{"formula": "CdZrF6", "sg": "P-31c", "case": "-1% biaxial strain in the (0001) plane", "xc": "CAM-B3LYP", "theoretical VBM–CBM gap [eV]": 11.3}